Calculated properties

According to PBEsol + Boltzmann transport with a constant relaxation time, Re2ScO6 (space group P21/c) (relaxed using the r2SCAN functional, b the shortest axis and a the longest) (remark: the same calculation in r2SCAN missed its lab check on Hall coefficients for a constant mean free path; so anisotropic that a polycrystal's value can lie far from the mean) has an ordinary Hall coefficient R0 in the weak-field limit at 295 K, averaged over directions (negative for electron-like carriers) of -6.24 ×10⁻¹⁰ m³/C.
At the HSE06 on r2SCAN geometries level, an O atom (neighbours Ga at 1.82 Å (which has 4 O), Ga at 1.91 Å (4 O), Ga at 2.05 Å (5 O); 1.87 Å from the defect) at an O vacancy (charge +1; the missing O was bonded to 3 Ga; nearest metals Ga at 1.7 Å, Ga at 2.0 Å, Ga at 2.3 Å, Ga at 3.3 Å and Ga at 3.3 Å) in amorphous Ga2O3 (remark: a learned potential made the glass; this form is never the stable one in HSE06) shows a l = 0 component of the spin population in the atom's PAW augmentation sphere of 0.007 electrons and a spin-up minus spin-down p occupancy of the atom's PAW sphere of 0.053 electrons.